DD-PBE0 on HSE06 geometries gives the hafnium-vacancy pair (Hf_La–V_La) in hexagonal La2O3 (charge -3, spin 1/2, about C1 symmetry, nucleus: La with 7 O at 2.32 to 2.76 Å, 3.86 Å from the atom with the most spin) (remark: not fully relaxed; probably depends on the cell's size; the isotropic part lacks core polarization) an A_iso(¹³⁹La) of 21.4 MHz and a ¹³⁹La dipolar hyperfine term A_dip (A∥ = A_iso + 2A_dip) of -0.39 MHz.